First-principles data

N on O's site in amorphous In-Zn oxide (In:Zn = 1:2), mean over sites
functional: DD-PBE0
remark: a learned potential made the glass; not checked against measurements, and a related check on crystals missed
charge-state transition level (1+/1-) under the CBM: 0.79 eV
charge-state transition level (1+/1-) referenced to the VBM: 1.95 eV

chlorine-on-oxygen substitutional defect in InGaZnO$_4$ (amorphous, 3 K/ps cooling), at an O site originally bonded to Zn at 1.98 Å, In at 2.15 Å, In at 2.17 Å, In at 2.19 Å
functional: r2SCAN
remark: a learned potential made the glass; not checked against measurements; one site in one model; in a larger cell the conduction band may take its electrons; includes a lasting rearrangement of the glass
charge-state transition level (1+/1-) under the CBM: -1.12 eV

interstitial O$_2$ in a-InGaZnO with In:Ga:Zn = 3:1:2, at a site beside a void where it rests at charge 0 as a triplet O2 molecule, with O bonded to no metal, and O bonded to no metal
functional: HSE06 (relaxed in HSE06)
remark: a learned potential made the glass; not checked against measurements, and a related check on crystals missed; one site in one model; includes a lasting rearrangement of the glass
charge-state transition level (0/2-) under the CBM: 0.75 eV
charge-state transition level (0/1-) under the CBM: 1.22 eV
charge-state transition level (1-/2-) under the CBM: 0.29 eV

interstitial O$_2$ in a-In$_2$O$_3$, mean over sites beside voids
functional: DD-PBE0
remark: a learned potential made the glass; not checked against measurements, and a related check on crystals missed
charge-state transition level (0/2-) under the CBM: 0.53 eV
charge-state transition level (0/1-) under the CBM: 0.64 eV
charge-state transition level (1-/2-) under the CBM: 0.42 eV

nitrogen incorporated in place of oxygen in an amorphous oxide of In, Ga and Zn in the atomic ratio 1:2:1, at an O site originally bonded to Ga at 1.95 Å, Ga at 1.98 Å, Zn at 2.03 Å, In at 2.16 Å
functional: HSE06
remark: a learned potential made the glass; not checked against measurements, and a related check on crystals missed; a single hole may be bound too weakly; one site in one model
charge-state transition level (1+/0) under the CBM: 0.46 eV
charge-state transition level (0/1-) under the CBM: 1.49 eV
charge-state transition level (1+/0) referenced to the VBM: 2.35 eV
charge-state transition level (0/1-) referenced to the VBM: 1.32 eV

substitutional N on the O site in amorphous Ga-Zn-O (Ga:Zn = 1:1), at an O site originally bonded to Ga at 1.79 Å, Zn at 1.90 Å, Zn at 1.95 Å
functional: HSE06
remark: a learned potential made the glass; not checked against measurements, and a related check on crystals missed; a single hole may be bound too weakly; one site in one model; includes a lasting rearrangement of the glass
charge-state transition level (1+/0) under the CBM: 1.31 eV
charge-state transition level (1+/0) referenced to the VBM: 1.54 eV

interstitial O$_2$ in a-InGaZnO with In:Ga:Zn = 1:3:6, at a site beside a void where it rests at charge 0 as a triplet O2 molecule, with O bonded to no metal, and O bonded to no metal
functional: HSE06 (relaxed in HSE06)
remark: a learned potential made the glass; not checked against measurements, and a related check on crystals missed; one site in one model; includes a lasting rearrangement of the glass
charge-state transition level (0/2-) under the CBM: 0.82 eV
charge-state transition level (0/1-) under the CBM: 0.92 eV
charge-state transition level (1-/2-) under the CBM: 0.72 eV

Cl on O's site in amorphous In-Ga-Zn oxide (In:Ga:Zn = 2:2:1), at an O site originally bonded to In at 2.12 Å, Zn at 2.13 Å, In at 2.19 Å, In at 2.25 Å
functional: r2SCAN
remark: a learned potential made the glass; not checked against measurements; one site in one model; includes a lasting rearrangement of the glass
charge-state transition level (1+/1-) under the CBM: -1.25 eV

O interstitial in an amorphous Ga-Zn mixed oxide (Ga:Zn = 1:5 by moles of metal), at a site where it rests at charge 0 as a peroxide ion, with O bonded to Zn at 1.93 Å, Zn at 2.08 Å, and O bonded to Zn at 1.94 Å, Zn at 1.98 Å
functional: DD-PBE0
remark: a learned potential made the glass; not checked against measurements, and a related check on crystals missed; one site in one model; includes a lasting rearrangement of the glass
charge-state transition level (0/2-) under the CBM: 1.66 eV
charge-state transition level (0/2-) referenced to the VBM: 1.92 eV

N on O's site in amorphous In-Ga oxide (In:Ga = 1:2), at an O site originally bonded to Ga at 1.82 Å, In at 2.10 Å, In at 2.21 Å
functional: HSE06 (relaxed in HSE06)
remark: a learned potential made the glass; not checked against measurements, and a related check on crystals missed; the RPA puts such levels lower in energy; one site in one model
charge-state transition level (1+/1-) under the CBM: 1.24 eV

O interstitial in an amorphous In-Ga mixed oxide (In:Ga = 3:1 by moles of metal), at a site where it rests at charge 0 as a peroxide ion, with O bonded to Ga at 2.03 Å, Ga at 2.03 Å, In at 2.22 Å, and O bonded to In at 2.25 Å, In at 2.29 Å
functional: r2SCAN
remark: a learned potential made the glass; not checked against measurements, and a related check on crystals missed; a single hole may be bound too weakly; one site in one model
charge-state transition level (0/1-) under the CBM: 0.31 eV
charge-state transition level (1-/2-) under the CBM: 1.05 eV
charge-state transition level (0/1-) referenced to the VBM: 1.08 eV
charge-state transition level (1-/2-) referenced to the VBM: 0.34 eV

vacant O site in amorphous In–Zn oxide (In:Zn = 1:5), 150-atom sample no. 5
functional: DD-PBE0
remark: a learned potential made the glass; not checked against measurements
energy separation E$_C$ − E$_T$ for the +2/0 transition between the lowest-energy sites of the two charge states: 0.25 eV